{"formula": "aqueous reaction Si(NH₂)F₂-NHSiH₃ + OH⁻ (Si–N scission, SiN_x cluster model)", "case": "3 further explicit waters, etchant at 1 mol/L, an alternative to the lowest path found, associative path", "xc": "ωB97M-V/SMD//B3LYP-D4", "remark": "this method missed its lab check; ωB97M-V's Si-N barriers are far below those from measured etch rates", "Gibbs free energy of activation ΔG‡ at 25 °C for the greatest climb from the reactants or any previously reached minimum [kJ/mol]": 52.2}
{"formula": "the aqueous oxidation of the Si-Sn bond of SiF3-SnH3 (a cluster model of SiGeSn) by HO2⁻", "case": "3 further explicit waters, etchant at 1 mol/L, an alternative to the lowest path found, multistep oxidation", "xc": "PBE0-D3(BJ)/SMD//B3LYP-D4", "remark": "this method missed its lab check; rough, as a constrained structure stands in for a saddle", "Gibbs free energy of activation ΔG‡ at 25 °C for the greatest climb from the reactants or any previously reached minimum [kJ/mol]": 41.0}